Computed values

formula; symmetry; case; functional; atomic volume [Å³/atom]
Hg6ZnS2Se5; R3m; -; r²SCAN+rVV10; 27
MgZrIrIn; F-43m; -3% uniaxial strain along [110]; DFT-r2SCAN; 18